| compound | space group | system | theory | remark | result |
|---|---|---|---|---|---|
| LaYPtCu intermetallic | Amm2, No. 38 | same cell size and shape as LaYPtPd | optPBE-vdW | - | DOS near EF (about ±0.2 eV) 0.817 states/eV per atom; Fermi-surface average of vF 3.801 10⁵ m/s |
| InGaNSb | R3m | - | r²SCAN | doubtful: this method may have relaxed the cell to another structure than the given one | DOS near EF (about ±0.2 eV) 0.233 states/eV per atom |
| Ta3Nb4 intermetallic | I4/mmm, No. 139 | +1.5% equibiaxial strain in (110), other strain components zero | mBEEF | - | DOS near EF (about ±0.2 eV) 1.553 states/eV per atom |
| WC-type NNb | - | -3% equibiaxial strain in (10-10), other strain components zero | mBEEF | - | DOS near EF (about ±0.2 eV) 0.106 states/eV per atom; strain energy per atom 56.82 meV atom⁻¹; mean in-plane normal stress in the tension-positive convention -29.20 GPa |
| Ga3Sb2 (gallium antimonide) | P-3m1, No. 164 | - | rev-vdW-DF2 | - | DOS near EF (about ±0.2 eV) 0.363 states/eV per atom |
| GeSi7C2 | R3m | -1% biaxial strain in the (0001) plane | HSE06 | - | DOS near EF (about ±0.2 eV) 0.051 states/eV per atom; strain energy per atom 2.402 meV atom⁻¹; mean in-plane normal stress in the tension-positive convention -2.368 GPa |
| Ba2Ag2In intermetallic | Immm, No. 71 | - | OFR2 | - | DOS near EF (about ±0.2 eV) 0.661 states/eV per atom |
| VFe2Rh intermetallic | I4/mmm, No. 139 | - | r²SCAN | doubtful | DOS near EF (about ±0.2 eV) 0.869 states/eV per atom; Fermi-surface average of vF 2.966 10⁵ m/s; degree of spin polarisation around EF -70.52 %; c11 175.7 GPa; c12 205.1 GPa; c13 165.2 GPa |
| LuNNiSi | P4/nmm, No. 129 | - | r²SCAN | - | DOS near EF (about ±0.2 eV) 0.311 states/eV per atom |
| Hf3TiN (hafnium titanium nitride) | Pm-3m, No. 221 | - | PBEsol | - | DOS near EF (about ±0.2 eV) 0.953 states/eV per atom; Hill-averaged shear modulus GH 94.73 GPa; E_VRH 237.6 GPa; c11 278.9 GPa; c12 101.8 GPa; c44 99.11 GPa |
| AsC2GaTa4 | P-6m2, No. 187 | - | LDA | - | DOS near EF (about ±0.2 eV) 0.303 states/eV per atom |
| LaSc2Si3 (lanthanum scandium silicide) | P4/mmm, No. 123 | - | r²SCAN+SOC | - | DOS near EF (about ±0.2 eV) 0.718 states/eV per atom |
| TiW2Al2 | P4/mbm | - | SCAN | - | DOS near EF (about ±0.2 eV) 0.318 states/eV per atom |
| LaPtP (lanthanum platinum phosphide) | P63/mmc, No. 194 | - | mBEEF | - | DOS near EF (about ±0.2 eV) 0.338 states/eV per atom |
| YScGa intermetallic | P4/nmm, No. 129 | - | vdW-DF-cx | - | DOS near EF (about ±0.2 eV) 1.524 states/eV per atom |
| BaAu3Ga intermetallic | I4mm, No. 107 | same cell size and shape as BaAu3Si | PBEsol | - | DOS near EF (about ±0.2 eV) 0.457 states/eV per atom; direction-averaged Drude plasma frequency 4.576 eV; Drude ħω_p (ab-plane component) 4.912 eV; Drude plasma energy ħω_p along the c axis 3.817 eV; mean ρ0 × λ over crystal directions 15.36 10⁻¹⁶ Ω m²; in-plane ρλ product 13.66 10⁻¹⁶ Ω m² |
| CGe2LaMo2 | P4/mmm, No. 123 | - | vdW-DF3-opt2 | - | DOS near EF (about ±0.2 eV) 0.531 states/eV per atom |
| ZrNi2As2 | P-3m1 | - | HSE06 | - | DOS near EF (about ±0.2 eV) 0.391 states/eV per atom |
| Zr3In intermetallic | P63/mmc, No. 194 | same cell size and shape as Ti3In | rSCAN | - | DOS near EF (about ±0.2 eV) 0.738 states/eV per atom |
| Zr3Si (zirconium silicide) | I4/mmm, No. 139 | - | vdW-DF-cx | - | DOS near EF (about ±0.2 eV) 1.020 states/eV per atom; Fermi-surface average of vF 3.096 10⁵ m/s |
| WPt2 | Immm | at 8 GPa | AM05 | - | DOS near EF (about ±0.2 eV) 0.528 states/eV per atom; Fermi-surface average of vF 5.906 10⁵ m/s |
| LaIrZn | P-6m2 | +2.4% uniaxial strain along [1-100] | LDA | - | DOS near EF (about ±0.2 eV) 0.475 states/eV per atom; Fermi-surface average of vF 4.134 10⁵ m/s; strain energy per atom 0.071 meV atom⁻¹; applied uniaxial stress (σ > 0 for tension) -0.334 GPa |
| TiNbAu intermetallic | P4/nmm, No. 129 | - | PBEsol | - | DOS near EF (about ±0.2 eV) 0.909 states/eV per atom |
| Ti3Sn intermetallic | Pm-3m, No. 221 | biaxially strained by -1.6% in the (001) plane | r²SCAN | - | DOS near EF (about ±0.2 eV) 1.231 states/eV per atom; Fermi-surface average of vF 2.117 10⁵ m/s; strain energy per atom 2.654 meV atom⁻¹; mean in-plane normal stress in the tension-positive convention -1.333 GPa |